At the r2SCAN level, Ni3Mn3S8 in R-3m shows a field gradient Vzz (Mn) of -0.52 ×10²¹ V/m², a field gradient's asymmetry (Mn) of 0.94, a quadrupole coupling size (Mn) of 4.13 MHz and a highest NQR line (Mn) of 1.10 MHz.

According to r2SCAN, Zr8Bi in I4/mmm has a field gradient Vzz (Bi) of -12.1 ×10²¹ V/m², a field gradient's asymmetry (Bi) of 0.00, a quadrupole coupling size (Bi) of 123 MHz and a highest NQR line (Bi) of 20.5 MHz.

According to r2SCAN, Sr2RhGa6 in P-3m1 has a field gradient Vzz (Ga) of -7.85 ×10²¹ V/m², a field gradient's asymmetry (Ga) of 0.21, a quadrupole coupling size (Ga) of 32.5 MHz and a highest NQR line (Ga) of 16.4 MHz.

According to r2SCAN, La2Ir3AuGe4 in P-4m2 has a field gradient Vzz (La) of 4.94 ×10²¹ V/m², a field gradient's asymmetry (La) of 0.64, a quadrupole coupling size (La) of 24.6 MHz and a highest NQR line (La) of 5.04 MHz.

At the r2SCAN level, Fe3Co in P4/nmm shows a field gradient Vzz (Co) of -0.26 ×10²¹ V/m², a field gradient's asymmetry (Co) of 0.00, a quadrupole coupling size (Co) of 2.68 MHz and a highest NQR line (Co) of 0.575 MHz.

According to r2SCAN, Li2SrGeO2S2 in C2 has a field gradient Vzz (Li) of -0.30 ×10²¹ V/m², a field gradient's asymmetry (Li) of 0.71, a quadrupole coupling size (Li) of 0.291 MHz, a highest NQR line (Li) of 0.157 MHz, a field gradient Vzz (Sr) of -9.87 ×10²¹ V/m² and a field gradient's asymmetry (Sr) of 0.33.

According to r2SCAN, LaYPd5Ga2 in P4/mmm has a field gradient Vzz (La) of -1.67 ×10²¹ V/m², a field gradient's asymmetry (La) of 0.00, a quadrupole coupling size (La) of 8.33 MHz, a highest NQR line (La) of 1.79 MHz, a field gradient Vzz (Y) of -4.23 ×10²¹ V/m² and a field gradient's asymmetry (Y) of 0.00.

According to r²SCAN+U+rVV10, EuFe2Cl8 in P2/c has a field gradient Vzz (Eu) of 3.75 ×10²¹ V/m², a field gradient's asymmetry (Eu) of 0.24, a quadrupole coupling size (Eu) of 82.0 MHz, a highest NQR line (Eu) of 24.3 MHz, a field gradient Vzz (Fe) of -1.38 ×10²¹ V/m² and a field gradient's asymmetry (Fe) of 0.63.

According to r2SCAN, Hf2TiNiCu2Al3 in Amm2 has a field gradient Vzz (Cu) of -3.71 ×10²¹ V/m², a field gradient's asymmetry (Cu) of 0.18, a quadrupole coupling size (Cu) of 19.7 MHz and a highest NQR line (Cu) of 9.93 MHz.

According to r²SCAN+rVV10, PtSn3S8 in R-3m has a field gradient Vzz (Sn) of 4.40 ×10²¹ V/m² and a field gradient's asymmetry (Sn) of 0.42.

According to r²SCAN+rVV10, C10H16N10OS2 in P-1 has a field gradient Vzz (O) of -13.8 ×10²¹ V/m², a field gradient's asymmetry (O) of 0.86, a quadrupole coupling size (O) of 8.56 MHz and a highest NQR line (O) of 2.32 MHz.

According to r2SCAN, BaGe5 in Imma has a field gradient Vzz (Ba) of -5.76 ×10²¹ V/m², a field gradient's asymmetry (Ba) of 0.53, a quadrupole coupling size (Ba) of 32.9 MHz and a highest NQR line (Ba) of 17.2 MHz.

At the r2SCAN level, Co5RhPt2 in I4mm shows a field gradient Vzz (Rh) of 3.54 ×10²¹ V/m² and a field gradient's asymmetry (Rh) of 0.00.

According to r2SCAN, CaAg2TiF8 in P2/m has a field gradient Vzz (Ti) of 3.52 ×10²¹ V/m², a field gradient's asymmetry (Ti) of 0.61, a quadrupole coupling size (Ti) of 21.0 MHz and a highest NQR line (Ti) of 4.33 MHz.

At the r2SCAN level, Y2CoCu in Amm2 shows a field gradient Vzz (Co) of 3.94 ×10²¹ V/m², a field gradient's asymmetry (Co) of 0.84, a quadrupole coupling size (Co) of 40.0 MHz, a highest NQR line (Co) of 7.92 MHz, a field gradient Vzz (Cu) of -6.35 ×10²¹ V/m² and a field gradient's asymmetry (Cu) of 0.23.

At the r²SCAN+rVV10 level, CsLa2CuTeS3 in Cmcm shows a field gradient Vzz (Cs) of 5.46 ×10²¹ V/m², a field gradient's asymmetry (Cs) of 0.03, a quadrupole coupling size (Cs) of 0.453 MHz, a highest NQR line (Cs) of 0.097 MHz, a field gradient Vzz (La) of 4.00 ×10²¹ V/m² and a field gradient's asymmetry (La) of 0.73.

At the r2SCAN level, ScCu3Zn9 in C2/m shows a field gradient Vzz (Sc) of 0.73 ×10²¹ V/m², a field gradient's asymmetry (Sc) of 0.55, a quadrupole coupling size (Sc) of 3.88 MHz and a highest NQR line (Sc) of 0.807 MHz.

At the r2SCAN level, Sm2Cr2C3 in C2/m shows a field gradient Vzz (Cr) of 2.09 ×10²¹ V/m², a field gradient's asymmetry (Cr) of 0.33, a quadrupole coupling size (Cr) of 7.58 MHz and a highest NQR line (Cr) of 3.86 MHz.

At the r²SCAN+rVV10 level, C4H14I6N2Pb in P21/c shows a field gradient Vzz (N) of 1.49 ×10²¹ V/m², a field gradient's asymmetry (N) of 0.35, a quadrupole coupling size (N) of 0.734 MHz, a highest NQR line (N) of 0.615 MHz, a field gradient Vzz (Pb) of -14.3 ×10²¹ V/m² and a field gradient's asymmetry (Pb) of 0.19.

At the r2SCAN level, La2(SO4)3 in C2/c shows a field gradient Vzz (La) of -4.93 ×10²¹ V/m², a field gradient's asymmetry (La) of 0.17, a quadrupole coupling size (La) of 24.6 MHz and a highest NQR line (La) of 5.25 MHz.

At the r2SCAN level, SrMg2Pd2Sn2 in R-3m shows a field gradient Vzz (Sr) of 0.12 ×10²¹ V/m², a field gradient's asymmetry (Sr) of 0.00, a quadrupole coupling size (Sr) of 0.905 MHz, a highest NQR line (Sr) of 0.151 MHz, a field gradient Vzz (Mg) of 0.88 ×10²¹ V/m² and a field gradient's asymmetry (Mg) of 0.00.

According to r2SCAN, NaMgH3 in Pnma has a field gradient Vzz (Na) of -0.45 ×10²¹ V/m², a field gradient's asymmetry (Na) of 0.69, a quadrupole coupling size (Na) of 1.12 MHz, a highest NQR line (Na) of 0.605 MHz, a field gradient Vzz (Mg) of 0.107 ×10²¹ V/m² and a field gradient's asymmetry (Mg) of 0.50.

At the r²SCAN+rVV10 level, CaY4Te5 in I4/m shows a field gradient Vzz (Ca) of -0.41 ×10²¹ V/m², a field gradient's asymmetry (Ca) of 0.00, a quadrupole coupling size (Ca) of 0.400 MHz, a highest NQR line (Ca) of 0.086 MHz, a field gradient Vzz (Y) of -0.45 ×10²¹ V/m² and a field gradient's asymmetry (Y) of 0.02.

At the r²SCAN+rVV10 level, LaAuSbS in R-3m shows a field gradient Vzz (La) of 1.88 ×10²¹ V/m², a field gradient's asymmetry (La) of 0.00, a quadrupole coupling size (La) of 9.37 MHz, a highest NQR line (La) of 2.01 MHz, a field gradient Vzz (Sb) of 19.0 ×10²¹ V/m² and a field gradient's asymmetry (Sb) of 0.00.